DFT results

Calculations on the (001) surface plane of bcc Fe (15.6 Å slab) with PBE yield a WF of 3.93 eV. Experiment gives the (001) surface of Fe (Im-3m) a work function of 4.4 eV ((001) face, approximate value).

Calculations on SiGeN2O in Cc with SevenNet-0+D3(BJ) (machine-learned potential) yield a mixing energy relative to Ge2N2O and Si2N2O in the Cmc21 structure of 0.919 meV/atom.

With rVV10, we obtain for ScSn2SbTe5 in P3m1 a ΔEf of -0.48 eV/atom.

With PBEsol, we obtain for a (100) slab of Pt2Ni3 (slab thickness ca. 8 Å, Miller indices {211} referred to the underlying cubic lattice) a total magnetic moment per atom of 0.61 Bohr magnetons per atom.

With PBEsol, we obtain for the (001) surface plane of chlorargyrite (AgCl) (16.3 Å slab) an EA of 4.55 eV. When AgCl (Fm-3m) is measured, the electron affinity is 3 eV.

With revPBE, we obtain for a (101) slab of TiH2 (approximately 8 Å thick, with O on the outermost H sites) (remark: doubtful) a N(E) within ~0.2 eV of EF of 0.329 states/eV per atom.

With PBEsol, we obtain for a neutral Ba vacancy in Ba2ZnWO6 in Fm-3m (40-atom cell) (remark: doubtful: the moment doesn't fit the electron count, so bands are partly filled on this k-mesh) a total spin moment ms of the cell of 1.462 μ_B and a max. atomic spin moment ms of 0.068 μ_B.

Calculations on ordered CsBr0.5Cl0.5 in P4/mmm with PBEsol yield a CBM effective mass of 0.31 m₀.

With PBE+D3(BJ), we obtain for Ge2CO2 in I-4m2 an a of 3.139 angstrom, a unit-cell edge length c of 12.44 angstrom, a crystal density of 5.128 g cm⁻³, an average distance from each atom to its closest neighbor of 1.854 angstrom and an average layer-to-layer distance of 6.220 angstrom.

Calculations on the point defect Hf_Zr in ZrS in Pmmn (doped with 25% hafnium and biaxially strained by +1% in the (100) plane) with PBEsol yield a N(E) within ~0.4 eV of EF of 0.596 states/eV per atom.

Calculations on the (110) surface plane of L10 CoPt (5.6 Å slab) with PBEsol yield a total magnetic moment per atom of 1.21 Bohr magnetons per atom.

Calculations on a two-dimensional (2D) nanosheet of ordered Hf0.5Ti0.5S2 in C2/c (1 monolayer) with PBE+D3(BJ) yield a calculated band gap of 0.48 eV.